| Formula | System | Method | Remark | Thermochemical threshold at 0 K [eV] |
|---|---|---|---|---|
| the gas-phase ion-pair formation e⁻ + HfCl4(NCMe) → HfCl3(NCMe)⁺ + Cl⁻ + e⁻ | NCMe: acetonitrile | PBE0-D3(BJ)//ωB97X-D3(BJ) | not checked against measurements | 6.96 |